Compound  Space group  Functional  Theoretical electronic band gap [eV]
MgLaIrGe2  I-4m2  HSE  0.00